DFT results

compound  system  functional  remark  result
hydroxylated α-cristobalite SiO2(101) (single silanols, 4.9 OH/nm²)  loss peak (mostly the antisymmetric Si-O stretch of O bonded to two Si) in the infrared difference spectrum (after less before, reacting groups only, field normal to the surface, 20 cm-1 line width) of the step O-SiMe3* + [AlMe2(OiPr)]2 → O-Al2Me3(OiPr)2* + SiMe4 (earlier: SiMe3(NMe2) binds at O-H and loses NMe2 as HNMe2), slab model with a cell area of 1.6 nm²  r²SCAN+rVV10  such values missed their lab check in r2SCAN+rVV10; the product may have lower forms  ν̃_harm 1085 cm⁻¹
sapphire (Al2O3)  Ge–Zr complex (Ge_{Al}–Zr_{Al}), charge -1, spin 1/2, about C3 symmetry, nucleus: O with 2 Al at 1.78 to 1.79 Å and 1 Zr at 2.02 Å, 2.63 Å from the atom with the most spin, mean of 3 alike  r²SCAN on HSE06 geometries  in a test radical the isotropic part was over 25% off the all-electron value  ¹⁷O isotropic hyperfine coupling constant -1.10 MHz; axial component of the ¹⁷O hyperfine tensor, (A∥ − A_iso)/2 -2.67 MHz
V_O carrying 2 extra H atoms near the GeO2/Ge(001) heterointerface  0.4 angstroms inside the GeO2 (amorphous) from interface 1  TASK  one site in one model; shallow levels aren't counted  stable defect charge state q from VBM to CBM of Ge 0.00 e
single Br atom inserted into amorphous WSi2  in one cell, at the most stable site, with nearby atoms W 2.50, W 2.57, Si 2.77 Å away  r²SCAN  a most stable site has a host atom moved to another place, and a lower one may have been missed; a learned potential made the glass  Bader effective charge of Br -0.54 e; approximate partial atomic volume of bromine 22.6 Å3; max. displacement u_max of the host atoms (reached by Si) 2.32 Å
amorphous gallium zinc oxide with an atomic Ga:Zn ratio of 1:5  Ga atom (bonded to 4 O at 1.82 to 1.88 Å), melt-quench model no. 5, without defects  LAK on r²SCAN geometries  such values missed their lab check; a learned potential made the glass  quadrupole interaction constant C_Q of the ⁷¹Ga nucleus 11.2 MHz
polar orthorhombic (Pca21) HfO2 with Eu on 18.8% of the cation sites and compensating vacancies on 4.69% of the O sites  mechanically free, single Hf26Eu6O61 SQS, monodomain, long axis as 1, polarization as 3, sign of P taken from the fluorite reference  HSE  not checked against measurements; the polar phase is strongly distorted; a more distorted form of the stress-free polar phase is lower  elastic tensor component C44 67 GPa; elastic tensor component C55 60 GPa; elastic tensor component C66 68 GPa
AlN(10-10), with one NH2 on each top Al and one H on each top N  reaction N-H* + SiH2(NEt2)2 → N-SiH2(NEt2)* + HNEt2 (first ligand exchange), 0.93 nm² cell  RPBE//r²SCAN+rVV10  not checked against measurements  reactant E_ad (negative for exothermic adsorption) 0.56 eV; reaction energy with reactants and products at infinite separation 0.35 eV; energy of reaction ΔE_r at the most favourable site studied (reactants and products both separated) 0.11 eV; reaction energy ΔE from non-interacting reactants to adsorbed products, desorption not included 0.90 eV; energy required to desorb the gaseous product -0.55 eV
bimolecular gas-phase exchange IrCl3 + SiH2I2 → IrCl2I + SiH2ClI  -  PBE0-D3(BJ)//ωB97X-D3(BJ)  not checked against measurements; strong spin-orbit coupling is left out  enthalpic barrier at 298 K from infinitely separated reactants along the triplet reaction path -57.3 kJ mol⁻¹